compound, space group, system, method, result, measured
HfZrO₃S, "P2₁/c, #14", -, r²SCAN, crystal density 7.62 g/cc; signed distance to the hull of all other phases (positive above) 52 meV per atom; cohesive energy 7.17 eV/atom, -
In2Ga2Hf5O16, C2/m, -, r²SCAN, crystal density 7.84 g/cc; signed distance to the hull of all other phases (positive above) 44 meV per atom; cohesive energy 6.54 eV/atom, -
TlPb₆MnFeSi₆O₂₁, "R-3, #148", -, r²SCAN, crystal density 6.61 g/cc; signed distance to the hull of all other phases (positive above) 47 meV per atom; cohesive energy 5.38 eV/atom, -
CaHfV2O8, I-4, -, r²SCAN, crystal density 5.59 g/cc; signed distance to the hull of all other phases (positive above) 20 meV per atom; cohesive energy 6.43 eV/atom, -
Cu₂MnTi₂O₈, "Pmn2₁, #31", -, r2SCAN+U, crystal density 4.88 g/cc; signed distance to the hull of all other phases (positive above) 69 meV per atom, -
ScIr₂O₆, "P-31m, #162", -, r²SCAN, crystal density 8.56 g/cc; signed distance to the hull of all other phases (positive above) 110 meV per atom; cohesive energy 5.52 eV/atom; N(E_F) 0.45 per eV per atom, -
ordered Ge₀.₅Si₀.₅O₂, "C222₁, #20", -, r²SCAN, crystal density 3.17 g/cc; signed distance to the hull of all other phases (positive above) 51 meV per atom; cohesive energy 5.69 eV/atom, -
Cs₂CdSnTe₄, "C2/c, #15", -, r2SCAN+rVV10, crystal density 4.88 g/cc; signed distance to the hull of all other phases (positive above) 22 meV per atom; cohesive energy 2.85 eV/atom, -
CsBi(CO₃)₂, "P2₁, #4", -, r2SCAN+rVV10, crystal density 5.02 g/cc; signed distance to the hull of all other phases (positive above) 31 meV per atom; cohesive energy 5.18 eV/atom, -
Rb₄Cu₆O₅, "P31m, #157", -, r2SCAN+U, crystal density 4.10 g/cc; signed distance to the hull of all other phases (positive above) 26 meV per atom, -
LiRh₂Ga₃, "P-3m1, #164", -, PBEsol, crystal density 8.74 g/cc; signed distance to the hull of all other phases (positive above) 14 meV per atom; N(E_F) 0.36 per eV per atom, -
ZnPt₃O₇, "Pmn2₁, #31", -, r2SCAN+U, crystal density 10.62 g/cc; signed distance to the hull of all other phases (positive above) 14 meV per atom, -
Ac4GeS3, I4/mmm, -, r²SCAN, crystal density 7.40 g/cc; signed distance to the hull of all other phases (positive above) -5 meV per atom; cohesive energy 5.37 eV/atom; N(E_F) 0.36 per eV per atom, -
GaSi2PO2N4, P21, -, r²SCAN, crystal density 3.36 g/cc; signed distance to the hull of all other phases (positive above) 14 meV per atom; cohesive energy 5.49 eV/atom, -
KRuO3, Pm-3m, -, r2SCAN+U, crystal density 5.31 g/cc; signed distance to the hull of all other phases (positive above) 65 meV per atom, -
CoSc₆AlO₁₂, "R-3, #148", -, r²SCAN, crystal density 4.14 g/cc; signed distance to the hull of all other phases (positive above) 15 meV per atom; cohesive energy 6.79 eV/atom, -
orthorhombic zinc metasilicate pyroxene, -, -, r²SCAN, crystal density 4.24 g/cc; signed distance to the hull of all other phases (positive above) 29 meV per atom; cohesive energy 5.39 eV/atom, ZnSiO3 (amorphous): density 3.86 g/cm³ (glass)
AgZn₂AlTe₄, "I-42m, #121", -, r2SCAN+rVV10, crystal density 5.52 g/cc; signed distance to the hull of all other phases (positive above) 5 meV per atom; cohesive energy 3.00 eV/atom, -
radium oxide (RaO), "P6₃/mmc, #194", -, r²SCAN, crystal density 8.86 g/cc; signed distance to the hull of all other phases (positive above) -544 meV per atom; cohesive energy 4.68 eV/atom, -
Fe₅Co₂Sn, "R-3m, #166", -, r²SCAN, crystal density 8.60 g/cc; signed distance to the hull of all other phases (positive above) 110 meV per atom; cohesive energy 4.51 eV/atom; N(E_F) 0.46 per eV per atom, -
CsAgIn2Te4, P3121, -, r2SCAN+rVV10, crystal density 5.60 g/cc; signed distance to the hull of all other phases (positive above) 75 meV per atom; cohesive energy 2.96 eV/atom, -
Au₅Si₃, "Imm2, #44", -, PBEsol, crystal density 12.88 g/cc; signed distance to the hull of all other phases (positive above) 150 meV per atom; N(E_F) 0.32 per eV per atom, -
Cu₂ZnMn₅Te₈, "P-4m2, #115", -, r²SCAN, crystal density 5.27 g/cc; signed distance to the hull of all other phases (positive above) 51 meV per atom; cohesive energy 3.15 eV/atom; N(E_F) 0.31 per eV per atom, -
Li₂SrSiTe₂Se₂, "Fmm2, #42", -, r2SCAN+rVV10, crystal density 4.33 g/cc; signed distance to the hull of all other phases (positive above) 10 meV per atom; cohesive energy 3.73 eV/atom, -
ScTi₃S₄, "P-6m2, #187", -, r²SCAN, crystal density 4.21 g/cc; signed distance to the hull of all other phases (positive above) 61 meV per atom; cohesive energy 5.45 eV/atom; N(E_F) 0.28 per eV per atom, -
AgFeV₂O₇, "P-1, #2", -, r2SCAN+U, crystal density 4.42 g/cc; signed distance to the hull of all other phases (positive above) -3 meV per atom, -
Cs5NiO4, Pbca, -, r2SCAN+U, crystal density 4.92 g/cc; signed distance to the hull of all other phases (positive above) 33 meV per atom, -
Mn₈FeGe₇N₁₆, "P2, #3", -, r²SCAN, crystal density 5.48 g/cc; signed distance to the hull of all other phases (positive above) 28 meV per atom; cohesive energy 4.57 eV/atom; N(E_F) 0.04 per eV per atom, -
La2Ti4O11, P63, -, r²SCAN, crystal density 5.59 g/cc; cohesive energy 6.87 eV/atom, -
La₃YSb₄Te₄, "Cm, #8", -, r2SCAN+rVV10, crystal density 6.84 g/cc; signed distance to the hull of all other phases (positive above) 10 meV per atom; cohesive energy 4.63 eV/atom; N(E_F) 0.08 per eV per atom, -
Cs₂Sc(HPO₃)₂F, "P-3m1, #164", -, r²SCAN, crystal density 3.34 g/cc; signed distance to the hull of all other phases (positive above) 79 meV per atom; cohesive energy 4.84 eV/atom, -
RbErBeCl₆, "P1, #1", spin-restricted, r2SCAN+rVV10, crystal density 3.24 g/cc, -